* wurtzite AlN (P63mc), Be on Al's site, charge 0, spin 1/2, about C3v symmetry, nucleus: Al with 4 N at 1.89 to 1.90 Å, 2.83 Å from the atom with the most spin: PBEsol on HSE06 geometries (remark: the isotropic part lacks core polarization) isotropic hyperfine parameter a for ²⁷Al 7.53 MHz, axial part b of the aluminum-27 hyperfine interaction (A∥ = A_iso + 2b) 0.47 MHz
* sapphire (Al2O3), Tc at the Al position, charge +1, spin 3/2, about C3 symmetry, nucleus: Al with 6 O at 1.82 to 2.05 Å, 2.72 Å from the atom with the most spin: r2SCAN on HSE06 geometries (remark: the isotropic part lacks core polarization) isotropic hyperfine parameter a for ²⁷Al 0.62 MHz, axial part b of the aluminum-27 hyperfine interaction (A∥ = A_iso + 2b) 0.73 MHz